First-principles data

OH-terminated amorphous SiO2 (4.1 OH nm⁻²), reaction O-H* + HfCp(NMe2)3 → O-Hf(C5H5)(NMe2)2* + HNMe2 (HfCp(NMe2)3 = (cyclopentadienyl)tris(dimethylamido)hafnium) at a full inhibitor layer of butylphosphonic acid (bound by BuPO3H2 + OH* → PC4H10O3* + H2O; 3.4 per nm²), less one molecule per cell,, 1.45 nm² cell by HSE06-D3(BJ)//r2SCAN+rVV10 (remark: not checked against measurements; a spectator ligand has slipped on or left its metal; one patch of a glass that a learned potential made; the slab has a lower form) -> energy of the transition state with respect to the separated reactants 0.13 eV, activation energy from the adsorbed state 1.23 eV, ΔETS, inhibited minus uninhibited surface, each at its best site 1.80 eV, energy of the adsorbed products relative to the separated reactants -0.20 eV, energy of the separated products relative to the separated reactants -0.37 eV